HfZrO4 (P21/m), (010) surface, 5.4 Å film / DFT (PBE) / calculated smallest valence-to-conduction band gap at the same k-point 3.412 eV